DFT results

r2SCAN gives Ag5(AsO4)Se [P4/nmm, tetragonal] a mean Bader charge (Ag) of 0.48 e, a mean Bader charge (As) of 2.75 e, a mean Bader charge (O) of -1.19 e and a mean Bader charge (Se) of -0.39 e.
HSE06 predicts that K2ZrNb6Cl18 [R-3, rhombohedral] has a sizes of the largest moments within atomic spheres (Zr) of 0.56 μB and a sizes of the largest moments within atomic spheres (Nb) of 0.14 μB.
r2SCAN gives the 193Ir Mössbauer spectrum of NbNi2Ir [Pmmn] an isomer shift against Ir metal (Ir) of 1.31 mm/s.
r²SCAN shifted to the HSE06 gap gives TlBa2O3Br [P4/nmm, tetragonal] a calculated onset above band gap of 1.22 eV, an onset of direct absorption at 10 per μm of 2.81 eV, a direct absorption at 589 nm of 0.00 per μm and an efficiency of an ideal solar cell 0.5 μm thick by direct absorption of 6.2 %.
r2SCAN predicts that Ca3Zn8Sn3 [Immm] has a volume of 21 Å³/atom.
r2SCAN predicts that Sc2NiAu [Fm-3m, cubic] has a permittivity at 633 nm (ε1) of 0.05 and a permittivity at 633 nm (ε2) of 8.6.
r²SCAN+rVV10 gives Pd2SnO6 [C2/m] a formation energy of -0.9 eV/atom.
r2SCAN gives the 193Ir Mössbauer spectrum of Y5IrZn4 [P4/mmm] an isomer shift against Ir metal (Ir) of 1.63 mm/s.